conversion of surface-bound cyclo[C(CH2CH2)CHCHCHCH] to cyclo[C(CH2CH)CHCHCHCH] by O adatoms, with OH* as co-product, on Ir(100); r2SCAN+rVV10//rev-vdW-DF2 (remark: not checked against measurements); reaction energy (each species adsorbed separately) -0.62 eV